## monoclinic HfO2 [P21/c], Lu on Hf's site next to Nb on Hf's site, charge -1, spin 1/2, about C1 symmetry, nucleus: Hf with 7 O at 2.06 to 2.25 Å, 3.44 Å from the atom with the most spin
DD-PBE0 on HSE06 geometries results
remark: hardly checked against measurements for such a metal; the isotropic part lacks core polarization
¹⁷⁷Hf isotropic hyperfine parameter a_iso: 7.83 MHz
¹⁷⁷Hf anisotropic hyperfine parameter b (A∥ = a + 2b): -0.17 MHz